Calculated properties

Sb2Te3 (R-3m), sheet, 3 layers
functional: r2SCAN+rVV10
electron affinity: 4.31 eV